First-principles data

According to r2SCAN on r2SCAN+rVV10 geometries, a Mo atom (bonded to 6 F) of intact adsorbed MoF6 on bare CoSi2(111), ending in a Si-Co-Si trilayer (coverage 0.91 per nm²) (remark: partly dissociated, with a bond stretched by over 18%; at best metastable, as a reacted form is lower) has a net Bader charge of the molybdenum atom in the ground state of 2.39 e, a net Bader charge of the core-ionized molybdenum atom, core-hole charge included of 2.19 e, a ground-state local spin moment of Mo of 1.77 μ_B, a spin magnetic moment localised on the molybdenum site with the core-level vacancy present of 2.32 μ_B and a Bader electron gain ΔN of the adsorbate in response to core ionization (overestimates the transferred charge) of 0.99.

According to HSE06-D3(BJ)//r2SCAN+rVV10, the etch step *TiF + HF(g) → *TiF-F + H (on 1 O) (HF splitting its H-F bond) on fluorinated anatase TiO₂(001) with 4.7 terminal F per nm² (1.28 nm² supercell) (remark: not checked against measurements; a higher saddle may lie on the way; the saddle covers only a later part of the step) has a barrier height measured from the adsorbed state of 0.29 eV, a relative energy of the transition state, with the separated reactants as zero of -0.06 eV and an overall energy barrier (largest energy rise from any state to any later state) of 0.29 eV.

According to HSE, the V_O-C_O associate in monoclinic Ga₂O₃ (first O site 3-coordinate by Ga, mean 1.91 Å, second O site 4-coordinate by Ga, mean 2.01 Å, spin-only moments 0 μB (charge +2) and 1 μB (charge +1), charge +2 in a higher-lying local minimum) (remark: one charge is never the lowest (negative U)) has a (2+/+) double donor level above the valence band of 1.79 eV and a (2+/+) double donor level below the conduction band of 2.41 eV.

At the HISS level, C on O's site in alpha-Al2O3 in R-3c (net spin 0 μB at charge +4 and 1 μB at charge +3) (remark: it has rearranged away from the named sites; the same atoms are lower as another defect; an unsure charge correction) shows a generalized coordinate change ΔQ, charge states +4/+3 of 1.97 amu^½ Å and a largest shift in atomic position between the relaxed +4 and +3 charge states of 0.28 Å.

At the HSE06 on r2SCAN geometries level, substitutional Bi on the P site at the P-core 90° Shockley partial in cubic InP in F4̄3m (Burgers vector 1/6⟨112⟩, line along ⟨110⟩, glide plane (111), core structure: glide set, with the double-period reconstruction, one defect per 16.7 Å of line) (remark: the same calculation in r2SCAN missed its lab check in Si) shows a defect–dislocation binding energy at EF = EV + 0.55 eV, positive for attraction of 0.53 eV and a defect–dislocation binding energy at EF = EV + 1.35 eV, positive for attraction of 0.53 eV.

According to RPBE//rev-vdW-DF2, splitting of CHCC(O)CHCHCC* into co-products CCCHCHCO* and CHC* on the (100) face of rhodium (remark: not checked against measurements) has a ΔEr (each adsorbed species calculated separately) of -0.41 eV.

According to r2SCAN+rVV10, polar orthorhombic (Pca21) HfO2 with Ba on 3.12% of the cation sites and Mo on 3.12% of the cation sites (stress-free, one quasi-random Hf30BaMoO64 cell, lowest unconstrained path found for polarization reversal in 32 formula units) (remark: not checked against measurements) has a polarisation switching barrier of 37.8 meV per formula unit.

According to transition-state theory with Eckart tunneling on PBE0-D3(BJ)//ωB97X-D3(BJ), the gas-phase abstraction Mo((CH3)3CN)2Cl2 + H → Mo(CH3C(CH2)(CH3)N)((CH3)3CN)Cl2 + H2 (remark: not checked against measurements) has a log10 k_HPL at 100 °C (k in cm³/molecule/s) of -14.7, a log10 k_HPL at 200 °C (k in cm³/molecule/s) of -13.9, a log10 k_HPL at 300 °C (k in cm³/molecule/s) of -13.3 and a log10 k_HPL at 400 °C (k in cm³/molecule/s) of -12.8.

According to binary-encounter-Bethe (BEB) theory on G0W0 levels//ωB97X-D3(BJ), gaseous GeMe3(OSiMe3) (name: trimethyl(trimethylsiloxy)germane) (remark: not checked against measurements) has a total electron impact ionisation cross-section at 70 eV of 27.9 Å², a total electron impact ionisation cross-section at 100 eV of 26.8 Å², a total electron impact ionisation cross-section at 200 eV of 20.9 Å², a total electron impact ionisation cross-section at 500 eV of 12.1 Å² and a total electron impact ionisation cross-section at 1000 eV of 7.27 Å².

At the transition-state theory with Eckart tunneling on PBE0-D3(BJ)//ωB97X-D3(BJ) level, the homogeneous gas reaction in which HfI₄ and BCl₃ swap ligands to yield HfClI₃ and BCl₂I (remark: not checked against measurements) shows a log10 k_HPL at 100 °C (k in cm³/molecule/s) of -17.7, a log10 k_HPL at 200 °C (k in cm³/molecule/s) of -16.9, a log10 k_HPL at 300 °C (k in cm³/molecule/s) of -16.5 and a log10 k_HPL at 400 °C (k in cm³/molecule/s) of -16.1.

At the r2SCAN on HSE06 geometries level, the V_Al-Sc_Al associate in AlN (charge 0, spin 3/2, about Cs symmetry, nucleus: N with 2 Al at 1.83 Å and 1 Sc at 2.00 Å, 3.23 Å from the atom with the most spin) shows a ¹⁴N nuclear quadrupole coupling constant of 3.47 MHz and a net unpaired spin inside the atomic Voronoi polyhedron of 0.447 electrons.

At the r²SCAN level, the Oᵢ-Ga_Si associate in zinc blende Si₀.₅Ge₀.₅ (an ordered alloy, charge -1, Cs symmetry, local vibrational mode: the 2nd highest of 3) shows a change in harmonic vibrational frequency upon ¹⁸O labeling of the ¹⁶O atom of the defect of -11.4 1/cm and a harmonic frequency shift on substituting ³⁰Si for ²⁸Si at a neighboring site 1.61 Å from the defect O atom of -6.9 1/cm.

At the RPBE on r2SCAN geometries level, In on Ta's site in Ta2C in P-3m1 (remark: not checked against measurements) shows a solution energy of In relative to bulk In and bulk Ta of 3.42 eV.

At the r2SCAN ΔSCF level, an In atom (with a share of the trapped electrons; neighbours O at 2.13, 2.15, 2.18 and 2.20 Å; nearest metal In at 2.77 Å; 2.04 Å from the defect) at an O vacancy with one H 2.6 Å away (charge -1; as H on metal; the missing O was bonded to 3 In; the metals nearest to the vacant site are In at 1.5 Å, In at 2.0 Å, In at 2.3 Å, Ga at 3.1 Å and Zn at 3.2 Å) in amorphous In-Ga-Zn oxide (In:Ga:Zn = 2:3:1) (remark: not checked against measurements; a learned potential made the glass; metals trap two of the electrons, and in HSE06 such forms are almost never as stable as charge +1; without the cell's charged background, about 0.2 eV higher per unit of positive charge) shows a ΔEB(In 3d) with respect to the pristine-film In average of -0.47 eV.

According to rev-vdW-DF2, CH3OH adsorbed on Si/Ti-terminated C54-TiSi2(131) (axes a < b < c) (remark: this method missed its lab check) has an adsorption energy E_ads (negative = bound) of -1.32 eV and a ΔEf (vs. CH₄(g), H₂O(g), H₂(g)) of -0.15 eV.

According to r2SCAN+rVV10, a freestanding (0001)-oriented film of wurtzite ZnO (P63mc, 10 cation layers thick) (2×2 in-plane cell, positive termination decorated with F⁻ and negative termination with H⁺, 2 of each per 36 Å²) (remark: not checked against measurements) has a mean cation Bader charge QB in cation layer 7 from the positively polarised surface of 1.27 e, a mean cation Bader charge QB in cation layer 8 from the positively polarised surface of 1.27 e, a mean cation Bader charge QB in cation layer 9 from the positively polarised surface of 1.27 e and a mean cation Bader charge QB in cation layer 10 from the positively polarised surface of 1.26 e.

At the PBEsol ΔSCF on r2SCAN+rVV10 geometries level, a Sn atom (bonded to 4 N) of intact adsorbed Sn(NMe2)4 on pristine TiN (100) facet (coverage 0.86 × 10¹⁴ cm⁻²) (remark: not checked against measurements; at best metastable, as a reacted form is lower) shows a core-level Sn 3d5/2 binding-energy shift (relative to Sn bonded to 4 N in gaseous Sn(NMe2)4, after adding the adsorbate-free surface's work function) of -1.75 eV.

At the r2SCAN molecular dynamics level, one impact of a neutral 50 eV Ar atom on free sheet of graphene (incident at 55° from the normal, on a line that passes 1.92 Å from C at the top and 1.27 Å from C at the top, slab at 0 K) (remark: not checked against measurements; one trajectory, not a mean) shows a no. of slab bonds still broken at the end of 0.00.

According to r²SCAN, an O atom (bonded to 2 In and 2 Ga; 3.59 Å from the defect) at an O vacancy (charge 0; the missing O was bonded to 1 In and 2 Ga; nearest metals In at 1.7 Å, Ga at 1.8 Å, Ga at 2.6 Å, Ga at 3.1 Å and In at 3.8 Å) in non-crystalline In–Ga–Zn oxide with [In]:[Ga]:[Zn] = 3:2:1 (remark: such values missed their lab check; a learned potential made the glass) has a ¹⁷O quadrupolar coupling constant C_Q of 2.32 MHz and a quadrupolar asymmetry of 0.69.

At the r2SCAN+rVV10 on r2SCAN geometries level, one impact of a neutral 50 eV Ar atom on GaN(0001), with three Cl for every four top Ga atoms (incident along the normal, aimed at a point 0.1 Å from the highest atom, which is Cl, on a line that passes 0.13 Å from Cl 2.1 Å above the top and 0.40 Å from Ga at the top, slab at 0 K) (remark: not checked against measurements; one trajectory, not a mean) shows an energy of the relaxed post-impact slab and all outgoing species at rest, relative to the initial slab plus the isolated projectile of 4.03 eV.

According to rev-vdW-DF2, the band of the antisymmetric Mo-O stretch of O bonded to Mo (one mode per cell) at the reacting site after the step O-H* + O-MoO2Cl* → (O)2MoO2* + HCl (earlier: MoO2Cl2 binds at O-H and loses Cl as HCl) on Si(100)-(2×1), with one OH and one H on each dimer, and every OH on the same side of the row (1.2 nm² cell) (remark: not checked against measurements; the product may have lower forms) has an out-of-plane IR intensity per cell of 55 km/mol.

At the rev-vdW-DF2 on r2SCAN+rVV10 geometries level, one He atom in amorphous SnO2 (at one cell's bottleneck, in a ring of 4 Sn and 4 O atoms, centred 1.54 Å from the nearest atom of the undisturbed glass, closest contact He to O 1.95 Å) (remark: not checked against measurements; a learned potential made the glass; bonds of the glass change) shows a permeation barrier (highest point on the lowest-barrier path through the glass, relative to the free gas) of 1.66 eV and an activation energy for diffusion, from the most stable site to the top of the easiest path through the glass of 1.08 eV.

According to r2SCAN+rVV10, a 5-atom Sb nanocluster on Ru(0001) with O occupying 25% of the hcp hollows in a (2×2) superstructure (lowest-energy flat-lying configuration) (remark: the slab's magnetism may be an artefact) has a shortest Sb-Sb distance in the cluster of 2.94 Å, a minimum distance to surface Ru atoms of 2.57 Å, a net Bader charge of the cluster of 1.48 e, a net spin magnetization of the cluster by Hirshfeld partitioning of 0.0 μ_B and an E_adh (vs. isolated cluster at its as-adsorbed geometry, positive if bound) of 12.92 eV.

At the RPBE//rev-vdW-DF2 level, the surface dissociation step RuHCl₃* + * → RuCl₃* + H* on Al/Ru-terminated RuAl(110) shows an activation energy from the adsorbed reactant of 0.51 eV.

According to RPBE//r2SCAN+rVV10, the ligand transfer F* + SiCl4 → Cl* + SiFCl3, which hands Cl to a top Al atom (originally bonded to 5 F) on (112̄0) facet of α-AlF₃ (1.39 nm² supercell) (remark: r2SCAN+rVV10 missed its lab check on barriers) has a barrier height measured from the adsorbed state of 0.68 eV, a relative energy of the transition state, with the separated reactants as zero of 1.07 eV and a reverse activation barrier relative to the adsorbed products of 0.60 eV.

At the optB88-vdW//rev-vdW-DF2 level, the reaction Al(EtCp)(CH3)2* → Al(CH3)2* + (EtCp)* on Al-terminated NiAl(100) (remark: the same calculation in rev-vdW-DF2 missed its lab check; an adsorbate's ring lies on the surface, and has nearly left its metal; no saddle, as the path falls straight to the products) shows a maximum energy along the proposed reaction path, relative to the adsorbed reactant of 0.16 eV.

According to r²SCAN, the Hᵢ-Si_La associate in hexagonal La₂O₃ in P3̄m1 (q = -2) has a q_Bader(O) for one atom 0.6 Å from the defect center of -1.55 e, a q_Bader(La) for one atom 2.0 Å from the defect center of 2.06 e, a q_Bader(La) for one atom 2.5 Å from the defect center of 2.07 e, a q_Bader(La) for one atom 2.6 Å from the defect center of 2.07 e, a q_Bader(O) for one atom 2.7 Å from the defect center of -1.56 e and a q_Bader(O) for one atom 2.8 Å from the defect center of -1.36 e.

At the RPBE on r2SCAN geometries level, In migration by the vacancy mechanism in NbAl3 in I4/mmm (on Al's site, paired with a vacancy of Al) (remark: not checked against measurements; activation energies built on it missed their lab check) shows an Em in the (001) plane of 0.88 eV, an upper limit on the migration energy for diffusion in all three dimensions of 1.37 eV and a maximum saddle-point energy of the dopant-moving jumps, with the lowest dopant–vacancy pair as zero of 0.74 eV.

At the r²SCAN level, S_C at the Si core of the 30° Shockley partial dislocation in cubic SiC in F4̄3m (Burgers vector 1/6⟨112⟩, line along ⟨110⟩, glide plane (111), core structure: glide set, with its core atoms paired along the line, one defect per 12.3 Å of line) (remark: not checked against measurements) shows a charge transition level ε(+2/+1) at the dislocation core, relative to the bulk VBM of 1.65 eV.

According to HSE06 on r2SCAN geometries, an O atom (neighbours Zn at 1.91 Å (which has 3 O), In at 2.23 Å (6 O), In at 2.24 Å (6 O); 2.44 Å from the defect) at an O vacancy with one H 3.3 Å away (charge 0; as H on metal; the missing O was bonded to 1 In, 1 Ga and 1 Zn; the metals nearest to the vacant site are In at 1.7 Å, Zn at 2.1 Å, In at 2.2 Å, Ga at 3.4 Å and In at 3.5 Å) in non-crystalline In–Ga–Zn oxide with [In]:[Ga]:[Zn] = 2:1:2 (remark: not checked against measurements; a learned potential made the glass; this form is never the stable one in HSE06) has an isotropic ¹⁷O hyperfine constant a_iso of -24.6 MHz, a ¹⁷O hyperfine principal value (smallest in magnitude) of -16.1 MHz, an intermediate-magnitude principal value of the ¹⁷O hyperfine tensor of -16.4 MHz and a ¹⁷O hyperfine tensor eigenvalue of greatest magnitude of -41.4 MHz.

According to optB88-vdW//rev-vdW-DF2, the bond-breaking step P(CH₃)₂* → PCH₃* + CH₃* on the Al/Cu-terminated (101) slab of θ-CuAl₂ (remark: the same calculation in rev-vdW-DF2 missed its lab check; the surface itself rearranges) has an activation energy from the adsorbed reactant of 1.54 eV.

At the LDA level, Pca2₁ HfO₂ with 6.25% La on cation sites and compensating vacancies on 1.56% of O sites, dopants filling adjacent cation planes perpendicular to the b axis in turn (Pbcm-mediated uniform switching, O displaced through the metal planes, Hf₃₀La₂O₆₃ supercell, no external stress) (remark: not checked against measurements) shows a polarisation switching barrier of 159.7 meV per formula unit, an energy of the polarization-reversed state with respect to the starting state, for a fixed dopant arrangement of -0.2 meV per formula unit and a c-axis spontaneous polarization, half the polarization change on switching of 66.2 μC cm⁻².